Computed values

PBEsol on rescaled r2SCAN geometries predicts that N trapped at a vacancy of V in VSi2 [P6222] (N next to 4 Si) (remark: not checked against measurements) has a binding energy of interstitial nitrogen to the vacancy excluding ZPE (positive for attraction) of 0.79 eV and a zero-point-corrected vacancy binding energy E_bind of interstitial N (ZPE from r2SCAN, positive when binding is favorable) of 0.82 eV.